Crystal, Symmetry, Functional, net magnetization [μ_B/atom]
Fr₂AgInF₆, Fm3̄m, r2SCANh, 0.0
ScNi₂Al₂Si, P3m1, r2SCAN meta-GGA, 0.0
YFeInGaN₄, P2₁, r2SCAN meta-GGA, 0.0
PdGa₂O₅, C2/c, r2SCAN+rVV10, 0.0
Ge₂SiO₆, C2, HSE06 hybrid DFT, 0.0
Tl₆SeS₂, P31m, HSE06+D3, 0.0
Cu₂ZnNiO₅, P1, r2SCAN+U, 0.0
BaWF8, P-62m, r2SCAN meta-GGA, 0.0
ScB₄, P4/mbm, r2SCAN meta-GGA, 0.0
Sc₂MnCo₃, P6₃/mmc, r2SCAN+rVV10, 1.1
Mg₆Sc₅Ti₇S₂₄, P3̄m1, r2SCAN meta-GGA, 0.0
Cr₂GeO₅, C2/c, r2SCAN meta-GGA, 0.0